First-principles data

compound  case  theory  remark  quadrupole coupling C_Q of ⁶⁷Zn [MHz]
InGaZnO₄ with an amorphous structure  Zn atom (bonded to 4 O; 3.39 Å from the defect) at an O vacancy holding one H (charge +1; as H on metal; the missing O was bonded to 1 In, 1 Ga and 2 Zn; nearest metals Ga at 2.0 Å, Zn at 2.2 Å, Zn at 2.4 Å, In at 3.0 Å and Ga at 3.1 Å)  HSE06 on r2SCAN geometries  such values missed their lab check; a learned potential made the glass; the sign means little, as η is near 1  28.2